Computed values

At the r²SCAN level, Gd2Mg3Tl3 (Fmmm) shows a max. atomic moment of 7.31 μB, a magnetization of 0.00 T, an absolute value of the spin polarization at E$_{F}$ of 0.0 % and an energy of the lowest non-ferromagnetic order relative to the ferromagnetic state of -37 meV per magnetic atom. Measurements on Hg (solid, R-3m) find a density of 14.19 g/cm³ and a cohesive energy of 15.45 kcal/mol (heat of sublimation at 0 K). According to GGA-PBE, hexagonal mercury (Hg) (P6$_{3}$/mmc) has a density of 10.65 g/cm^3, an energy above the lowest-energy combination of other phases of -18 meV/atom and an atomisation energy per atom of 0.19 eV per atom. At the PBEsol, Reuss's bound at 300 K level, hexagonal Cu1 Si1 Y1 (P6$_{3}$/mmc) shows a Reuss lower bound on the bulk modulus at T = 300 K from GGA-PBEsol of 94.2 GPa. According to r²SCAN, trigonal Dy2 S2 Te1 (P-3m1) has a formation energy from the elements of -2.2 eV per atom. According to r²SCAN, HgPd2Se3 (P-3m1) has an elastic shear modulus of 21 GPa and a modulus of elasticity of 56 GPa. At the r²SCAN+rVV10 level, triclinic Cs1 O6 P1 S1 (P1) shows a density of 3.06 g/cm^3, an energy above the lowest-energy combination of other phases of 60 meV/atom and an atomisation energy per atom of 4.64 eV per atom. At the GGA-PBE level, orthorhombic In1 La1 Pt1 (Pnma) shows a density of 10.22 g/cm^3, an energy above the lowest-energy combination of other phases of 22 meV/atom, an atomisation energy per atom of 4.98 eV per atom and a D(E$_{F}$) of 0.52 per eV per atom. At the r²SCAN level, orthorhombic C4 Sc3 Si1 (Immm) (spin polarization neglected) shows a bulk modulus B of 189 GPa. According to r²SCAN, tetragonal Cs1 Cu1 I2 (I-4m2) has a density of 5.04 g/cm^3, an energy above the lowest-energy combination of other phases of 48 meV/atom and an atomisation energy per atom of 2.74 eV per atom. According to HSE, tetragonal Na4 O5 Te1 (I4) has a theoretical smallest valence-to-conduction band separation at the same k-point of 3.86 eV. At the r²SCAN+U level, LiCrF6 (R-3) shows a formation energy from the elements of -2.6 eV per atom. At the r²SCAN+rVV10 level, monoclinic Cr3 O16 Se9 Si11 (C2/m) shows a magnetic moment per atom of 0.0 μB/atom.